compound  space group  system  method  minimum Ar–In interatomic distance in charge state 0 [Å]
zinc-blende InAs  F-43m, cubic  Ar at an interstitial site (Ar<sub>i</sub>)  DD-RSH-CAM  2.81